Calculated properties

[PBEsol] ZrHfCs4I12 in R-3m, no. 166: computed largest energy gap near the Fermi level = 1.737 eV, computed energy of the lowest unoccupied state relative to the highest occupied state = 1.737 eV
[r2SCAN+D3(BJ)-ATM] Si2GeN4 in Imma, no. 74, V_{Si}^× (4-fold site), supercell size: 28 atoms: computed largest energy gap near the Fermi level = 1.613 eV, computed energy of the lowest unoccupied state relative to the highest occupied state = 0.000 eV